Simulation summary

Within r²SCAN, a neutral Be antisite on the Mn site (Be_Mn) (site 1 of 2) in Ti8Mn4Be3Os [Pm-3m, no. 221] (32 atoms/cell) is found to have an electronic density of states near the Fermi level (within about 0.4 eV) of 0.604 states/eV per atom. Sb substituting for Te in marcasite FeTe2 [Pnnm] (1 in 16) was studied in GGA-PBEsol, where its electronic density of states near the Fermi level (within about 0.4 eV) equals 0.381 states/eV per atom. Si6Ge5Sn [P3m1] was studied in r²SCAN, where its electronic density of states near the Fermi level (within about 0.4 eV) equals 0.059 states/eV per atom. BaCdSnH2 [P3m1, no. 156] was studied in r²SCAN, where its electronic density of states near the Fermi level (within about 0.4 eV) equals 0.039 states/eV per atom. Y2AlSi2 [C2/m] was studied in GGA-PBE, where its electronic density of states near the Fermi level (within about 0.4 eV) equals 0.435 states/eV per atom. A neutral Ta vacancy defect (Vac_Ta) in TaAsP [C2/m, no. 12] (36 atoms/cell) was studied in r²SCAN, where its electronic density of states near the Fermi level (within about 0.4 eV) equals 0.237 states/eV per atom. Within GGA-PBEsol, TiMo2Co2Si3 [Cmcm, no. 63] is found to have an electronic density of states near the Fermi level (within about 0.4 eV) of 0.519 states/eV per atom. Within r²SCAN, a neutral S vacancy defect (Vac_S) (site 1 of 2) in Pt3S2Se4 [P3m1, no. 156] (36 atoms/cell) is found to have an electronic density of states near the Fermi level (within about 0.4 eV) of 0.224 states/eV per atom.